Simulation summary

[r2SCAN ΔSCF] amorphous In-Ga-O with In:Ga = 3:1, In atom (neighbours O at 2.17, 2.20, 2.24, 2.26, 2.27 and 2.33 Å; nearest metal Ga at 2.94 Å; 1.98 Å from the defect) at an O vacancy (charge +2; the missing O was bonded to 4 In; nearest metals In at 2.0 Å, In at 2.2 Å, In at 2.3 Å, In at 3.0 Å and Ga at 3.2 Å) (remark: not checked against measurements; a learned potential made the glass; without the cell's charged background, about 0.2 eV higher per unit of positive charge): In 3d binding energy relative to the average for indium in the defect-free film = 0.74 eV